formula & symmetry & system & theory & remark & result \\
\hline
iron (Fe) & I4/mmm & biaxially strained by -2% in the (100) plane & MEAM (force field) & - & energy relative to the unstrained cell 9.691 meV/atom; mean in-plane stress, positive in tension -6.745 GPa \\
Cs$_2$HfS$_3$ & P2$_1$/m & under uniaxial strain of -2.25% in the [001] direction, other dimensions fixed & DFT-PBEsol & - & energy relative to the unstrained cell 2.714 meV/atom; uniaxial stress, positive in tension -1.293 GPa \\
Ba2InTaO6 & P4/mmm & -1.5% biaxial strain in the (110) plane & PET-OMat-S (machine-learned potential) & - & energy relative to the unstrained cell 5.472 meV/atom; mean in-plane stress, positive in tension -4.020 GPa \\
Al$_7$P$_3$As$_2$Sb$_2$ & R3m & -4.5% equibiaxial strain in (0001), other strain components zero & WC & - & energy relative to the unstrained cell 54.62 meV/atom; mean in-plane stress, positive in tension -8.537 GPa \\
Li2MnF6 & P-3m1 & +2% biaxial strain in the (0001) plane, other dimensions held & MACE-MPA-0 (machine-learned potential) & - & energy relative to the unstrained cell 3.131 meV/atom; mean in-plane stress, positive in tension 2.176 GPa \\
rock-salt magnesium oxide & - & biaxially strained by -1.5% in the (111) plane & CHGNet 0.3.0 (machine-learned potential) & - & energy relative to the unstrained cell 3.510 meV/atom; mean in-plane stress, positive in tension -4.162 GPa \\
thortveitite (scandium disilicate) & - & -3% equibiaxial strain in (001), other strain components zero & SevenNet-l3i5 (machine-learned potential) & - & energy relative to the unstrained cell 24.86 meV/atom; mean in-plane stress, positive in tension -11.79 GPa \\
zinc oxide (ZnO) & P4$_2$/mnm & +1% equibiaxial strain in (001), other strain components zero & PET-OMAD-S (machine-learned potential) & - & energy relative to the unstrained cell 1.943 meV/atom; mean in-plane stress, positive in tension 2.475 GPa \\
wadsleyite (Mg2SiO4) & Imma & -1% uniaxial strain along [001] & PET-OMAD-S (machine-learned potential) & - & energy relative to the unstrained cell 0.665 meV/atom; uniaxial stress, positive in tension -2.211 GPa \\
ordered Ta$_{0.5}$Nb$_{0.5}$Ru & P4/mmm & biaxially strained by +1.5% in the (100) plane & PET-OMat-S (machine-learned potential) & - & energy relative to the unstrained cell 8.129 meV/atom; mean in-plane stress, positive in tension 5.377 GPa \\
HfZrO4 & Pc & -2.4% biaxial strain in the (001) plane, other dimensions held & CHGNet 0.3.0 (machine-learned potential) & - & energy relative to the unstrained cell 19.55 meV/atom; mean in-plane stress, positive in tension -11.67 GPa \\
ordered Y$_3$Sc$_{0.5}$In$_{0.5}$N$_4$ & C2/m & under uniaxial strain of -1.2% in the [001] direction & DFT (LDA) & - & energy relative to the unstrained cell 1.860 meV/atom; uniaxial stress, positive in tension -3.602 GPa \\
ordered Mg$_{0.25}$Zn$_{0.75}$O & Pmm2 & under uniaxial strain of +1.6% in the [100] direction, other dimensions fixed & PET-OMat-S+D3(BJ) (machine-learned potential) & - & energy relative to the unstrained cell 1.988 meV/atom; uniaxial stress, positive in tension 3.261 GPa \\
antifluorite sodium sulfide & Fm$\bar{3}$m & biaxially strained by -0.8% in the (001) plane & DFT (LDA) & - & energy relative to the unstrained cell 0.650 meV/atom; mean in-plane stress, positive in tension -0.558 GPa \\
Li3CuB4C4 & P2/m, #10 & uniaxial ε_[001] = +3%, ε⊥ = 0 & DFT-PBE & - & energy relative to the unstrained cell 3.733 meV/atom; uniaxial stress, positive in tension 5.143 GPa \\
CoCuO8Rh4 & F-43m & -1.5% uniaxial strain parallel to [001] & PET-OMat-S (machine-learned potential) & - & energy relative to the unstrained cell 0.896 meV/atom; uniaxial stress, positive in tension -1.638 GPa \\
NaCl-type lanthanum nitride & - & under uniaxial strain of -1.2% in the [001] direction & r2SCAN+rVV10 & - & energy relative to the unstrained cell 1.654 meV/atom; uniaxial stress, positive in tension -2.375 GPa \\
ordered GeS$_{0.25}$Se$_{0.75}$ & Pm & under uniaxial strain of -0.5% in the [001] direction & DFT (LDA) & - & energy relative to the unstrained cell 0.112 meV/atom; uniaxial stress, positive in tension -0.346 GPa \\
NaMnAsO4 & Pnma & +2.4% shear strain between [010] and [100] & PET-OMat-S (machine-learned potential) & not the ground state & energy relative to the unstrained cell 0.911 meV/atom; shear stress 0.906 GPa \\
K4ZnAsP & R3m & +3% uniaxial strain along [11-20] & DFT-PBEsol & - & energy relative to the unstrained cell 2.444 meV/atom; uniaxial stress, positive in tension 0.777 GPa \\
ordered Sb$_2$Se$_{0.5}$Te$_{2.5}$ & P1 & biaxially strained by +1% in the (010) plane & r2SCAN+D3(BJ) & - & energy relative to the unstrained cell 0.996 meV/atom; mean in-plane stress, positive in tension 0.513 GPa \\
MoSeTe & R3m & biaxially strained by +1.2% in the (0001) plane & optB86b-vdW & - & energy relative to the unstrained cell 3.476 meV/atom; mean in-plane stress, positive in tension 2.024 GPa \\
wurtzite gallium nitride & P6$_3$mc & +2.4% equibiaxial strain in (11$\bar{2}$0), other strain components zero & DFT-PBEsol & - & energy relative to the unstrained cell 15.88 meV/atom \\
WMoCo6 & P-6m2 & +2% uniaxial strain along [0001], other dimensions held & PET-OMat-S (machine-learned potential) & - & energy relative to the unstrained cell 6.178 meV/atom; uniaxial stress, positive in tension 8.397 GPa \\